Simulation summary

[PBEsol+DMFT on the frontier bands at 600 K, paramagnetic] FeSeBr [Pmn2_1], kelvin: 600: paramagnetic gap from DMFT on the frontier bands = 2.2 eV, long-time local moment mz (frontier-band DMFT, PM phase) = 4.9 Bohr magnetons, z component of the instantaneous local moment in frontier-band DMFT = 4.88 Bohr magnetons
[DFT-PBE] CaBeF4 [I-42m]: formation energy per atom = -3.58 eV/atom
[r2SCAN fit to orders, mean field] NiFeVO5 [C2/c], transition: Néel: Néel temperature in the mean-field approximation from a fit to the energies of magnetic configurations = 648 K
[a fit to the RPA's screening (on r2SCAN's bands)] KHSO4 [P1]: range-separation parameter = 1.44 Å⁻¹
[DFT-PBE] Sc5Sn3 [P6_3/mcm]: formation energy per atom = -0.69 eV/atom
[DFT (r2SCAN)] CaNiSi3 [Cmmm]: calculated VBM–CBM gap = 0.00 eV
[hybrid DFT (HSE06)] Ba2Lu2O5 [Cmcm]: calculated direct band gap = 4.07 eV, density = 7.92 g/cm^3, energy relative to competing phases = 96 meV/atom
[r2SCAN+U] NaSrFeF6 [P-31c]: formation energy per atom = -3.27 eV/atom